DFT results

[rev-vdW-DF2] a 3-atom Cu cluster on a free monolayer of MoS2, with one top S in 16 missing, unreacted with the surface (remark: the same calculation in r2SCAN+rVV10 missed its lab check): energy of the heaped or upright form less the flat-lying form = -0.06 eV
[RPBE] 3-atom Rh cluster on TiN(111) capped by 1 ML O occupying the N sites of the following layer, unreacted adsorbed state (remark: the same calculation in r2SCAN+rVV10 missed its lab check; rests on an intact structure that is metastable against reacting with the surface; an idealized termination): energy of the heaped or upright form less the flat-lying form = -0.07 eV
[r2SCAN+rVV10] Ag_4 cluster adsorbed on the α-cristobalite SiO2(101) surface at a coverage of 4.9 single silanols/nm², unreacted adsorbed state (remark: this method missed its lab check; may include a change of the surface itself): energy of the heaped or upright form less the flat-lying form = 0.02 eV
[r2SCAN+rVV10] 3-atom nickel cluster supported on hydroxylated α-Al2O3(0001) bearing 15.3 bridging OH per square nanometre, unreacted adsorbed state (remark: this method missed its lab check; the flat form isn't level): energy of the heaped or upright form less the flat-lying form = -0.14 eV